Task: estimate the r2SCAN+rVV10 result for an O atom (in C3H5O2; bonded to C, and to Zr of the surface; one of 2 alike) of reacted EtCOOH (split into C3H5O2 (on Zr) and H (on O)) on bare monoclinic ZrO2(-111) (coverage 0.75 per nm²) (remark: other products may be lower).
Answer: O-C bond distance 1.26 Å, distance from adsorbate O to the bonded surface Zr atom 2.18 Å and z coordinate relative to the highest non-hydrogen atom of the slab without adsorbate 0.9 Å

Task: estimate the r2SCAN+rVV10 result for an O atom (in C5HF6O2; bonded to C, and to Zn of the surface; one of 2 alike) of reacted hexafluoroacetylacetone (enol) (split into C5HF6O2 (on Zn) and H (on O)) on clean (101̄0) surface of wurtzite ZnO (adsorption density 0.75 nm⁻²) (remark: other products may be lower).
Answer: O-C bond distance 1.26 Å, distance from adsorbate O to the bonded surface Zn atom 1.98 Å and z coordinate relative to the highest non-hydrogen atom of the slab without adsorbate 1.7 Å

Task: estimate the r2SCAN+rVV10 result for an O atom (in COS; bonded to C, and to Si of the surface) of reacted COS (inserted into a surface Si-Si bond) on Si(100)-2×1 surface saturated with H–Si–Si–OH dimers, all oriented the same way within a row (adsorption density 0.85 nm⁻²) (remark: the surface is metastable, as it has a lower form; other products may be lower).
Answer: O-C bond distance 1.33 Å, distance from adsorbate O to the bonded surface Si atom 1.68 Å and z coordinate relative to the highest non-hydrogen atom of the slab without adsorbate -0.6 Å

Q: What does r2SCAN+rVV10 give for an O atom (bonded to C, and to Hf of the surface) of intact adsorbed COS on hydroxylated monoclinic HfO₂(1̄11) surface (2.3 terminal OH/nm², 2.3 bridging OH/nm²) (adsorption density 0.76 nm⁻²) (remark: at best metastable, as a reacted form is lower)?
A: The O-C bond distance is 1.25 Å, the distance from adsorbate O to the bonded surface Hf atom is 2.27 Å and the z coordinate relative to the highest non-hydrogen atom of the slab without adsorbate is 0.4 Å.

Task: estimate the r2SCAN+rVV10 result for an O atom (in C3CoNO4; bonded to C and Co) of reacted Co(CO)3(NO) (split into C2CoNO3 (on Ir) and CO (on Ir and O)) on Ir(111), with a quarter layer of O in fcc hollows (2×2) (coverage 0.98 per nm²) (remark: other products may be lower).
Answer: O-C bond distance 1.25 Å, O-Co bond distance 1.91 Å and z coordinate relative to the highest non-hydrogen atom of the slab without adsorbate 1.7 Å

Q: What does r2SCAN+rVV10 give for an O atom (in C2H3O2; bonded to C, and to 2 La of the surface; accepting an H bond from O) of the adsorbed product of the step OH* + AcOH → OAc* + H2O on hydroxylated hexagonal La2O3(0001), with 10.0 OH per nm² (coverage 0.83 per nm²) (remark: one of several forms of this termination; the surface is metastable, as it has a lower form; the product may have lower forms)?
A: The O-C bond distance is 1.28 Å, the shortest O–La_surf bond distance is 2.65 Å, the longest O–La bond length to the surface is 2.71 Å, the H···A hydrogen-bond length (accepted from O) is 2.20 Å and the z coordinate relative to the highest non-hydrogen atom of the slab without adsorbate is 0.1 Å.

Q: What does r2SCAN+rVV10 give for an O atom (bonded to C and Ta; accepting 2 H bonds from O; one of 5 alike) of intact adsorbed Ta(OEt)5 on hydroxyl-covered (0001) face of alpha-Al₂O₃ bearing 15.3 bridged OH groups per square nanometre (adsorption density 0.73 nm⁻²)?
A: The O-C bond distance is 1.41 Å, the O-Ta bond distance is 1.96 Å, the shortest accepted hydrogen-bond distance r(H···A) with O as donor is 1.94 Å and the z coordinate relative to the highest non-hydrogen atom of the slab without adsorbate is 2.5 Å.